First-principles data

Crystal	System	Theory	Remark	C44 [GPa]	C55 [GPa]	C66 [GPa]
Sc-substituted polar orthorhombic ZrO₂ with Sc on 6.25% of cation sites and 1.56% of the O sites vacant to compensate it	(111) film at +3% biaxial strain, one quasi-random Zr30Sc2O63 cell, single domain, axis 1 the long one and 3 along the polarization as counted from fluorite	GGA-PBEsol	not checked against measurements; the polar phase is strongly distorted	58	10	54